Computed values

BaRh2B2 [I4/mmm]
functional: r2SCAN
theoretical VBM–CBM gap: 0.00 eV

SnSbTe [P3m1, no. 156]
functional: r2SCAN+rVV10
theoretical VBM–CBM gap: 0.05 eV